Simulation summary

With DFT-PBEsol, we obtain for YLa2Al2 (#65) a longitudinal speed of sound in a polycrystal of 3.757 km/s, a transverse speed of sound in a polycrystal of 2.005 km/s and an elastic Debye temperature of 216.7 K.
Calculations on Y6C3Se2S (#12) with DFT-PBEsol yield a longitudinal speed of sound in a polycrystal of 6.116 km/s, a transverse speed of sound in a polycrystal of 3.681 km/s and an elastic Debye temperature of 453.2 K.
Calculations on PdPt5Ag2 (#10) with DFT-PBEsol yield a longitudinal speed of sound in a polycrystal of 4.229 km/s, a transverse speed of sound in a polycrystal of 1.918 km/s and an elastic Debye temperature of 259.6 K.
Calculations on SrCaLi2HfSe5 (#8) with DFT-PBEsol yield a longitudinal speed of sound in a polycrystal of 3.918 km/s, a transverse speed of sound in a polycrystal of 2.168 km/s and an elastic Debye temperature of 253.8 K.
Calculations on Mg2Zn4S2Te3Se (#5) with DFT-PBEsol yield a longitudinal speed of sound in a polycrystal of 4.249 km/s, a transverse speed of sound in a polycrystal of 2.176 km/s and an elastic Debye temperature of 247.6 K.
Calculations on In4NSb2As (Pmm2) with PET-OMAD-S (machine-learned potential) yield a longitudinal speed of sound in a polycrystal of 3.643 km/s, a transverse speed of sound in a polycrystal of 1.764 km/s and an elastic Debye temperature of 196.1 K.
Calculations on Nowotny–Juza LiCdAs with PET-OMAD-S (machine-learned potential) yield a longitudinal speed of sound in a polycrystal of 3.997 km/s, a transverse speed of sound in a polycrystal of 2.290 km/s and an elastic Debye temperature of 278.1 K.
With PET-MAD-S 1.6 (machine-learned potential), we obtain for ordered Mg0.875Zn0.125 (#225) a longitudinal speed of sound in a polycrystal of 5.221 km/s, a transverse speed of sound in a polycrystal of 2.698 km/s and an elastic Debye temperature of 323.3 K.
Calculations on TaRhCo4 (F-43m) with DFT (r2SCAN) (remark: doubtful) yield a longitudinal speed of sound in a polycrystal of 5.434 km/s, a transverse speed of sound in a polycrystal of 2.687 km/s and an elastic Debye temperature of 388.9 K.
With DFT-PBEsol, we obtain for Cu2HgBr2ClI (P1) a longitudinal speed of sound in a polycrystal of 2.323 km/s, a transverse speed of sound in a polycrystal of 1.188 km/s and an elastic Debye temperature of 131.5 K.
With SevenNet-0 (machine-learned potential), we obtain for ordered RbTa0.75Nb0.25O3 (#229) a longitudinal speed of sound in a polycrystal of 6.849 km/s, a transverse speed of sound in a polycrystal of 4.019 km/s and an elastic Debye temperature of 556.1 K.
With DFT-PBEsol, we obtain for MgBe3Se4 (#215) a longitudinal speed of sound in a polycrystal of 5.373 km/s, a transverse speed of sound in a polycrystal of 2.932 km/s and an elastic Debye temperature of 364.2 K.